{"formula": "Zr5N6", "sg": "C2/m, no. 12", "xc": "r²SCAN", "Fermi-surface variation of the superconducting energy gap Δ calculated with r2SCAN [%]": 23, "intrinsic coherence length ξ_0 from r²SCAN [nm]": 39, "clean-limit London penetration depth (r2SCAN) [nm]": 58, "electron–phonon coupling constant times mean square phonon energy in r2SCAN [meV²]": 1294, "logarithmic average phonon frequency ω_log in r2SCAN [meV]": 31.5}